DFT (LDA) run on CaHgO2 in P6_3/mmc, hexagonal, (11-20) face, 8.9 Å thick film finished: E_vac − E_CBM = 3.0 eV
DFT-PBEsol run on Sc2Pt2Ga3Al in Cm, monoclinic, (010) face, 4.2 Å thick film finished: density of states within about 0.2 eV of the Fermi energy = 0.772 states/eV per atom
AM05 run on CoGa2 in P4/mmm, tetragonal finished: theoretical bandgap = 0.0 eV
DFT (LDA) run on TiNiGeSi in Pmn2_1, orthorhombic finished: theoretical bandgap = 0.0 eV
DFT-HSE06 run on K2NaZnF6 in I4/m, Rb at the K position, 1 in every 6 substituted (remark: doubtful: the cell isn't fully relaxed) finished: density of states within about 0.4 eV of the Fermi energy = 0.485 states/eV per atom
DFT-r2SCAN run on AcCuF6 in R-3m, (11-20) surface, 7.1 Å film finished: VBM depth below vacuum = 9.4 eV
r2SCAN+SOC run on Hf6VSb2 in P31m, trigonal, neutral C_i center, cell size N_atoms = 27 finished: density of states within about 0.4 eV of the Fermi energy = 0.675 states/eV per atom
DFT-r2SCAN run on YSn3, (111) film, about 11 Å thick (remark: doubtful) finished: density of states within about 0.2 eV of the Fermi energy = 0.603 states/eV per atom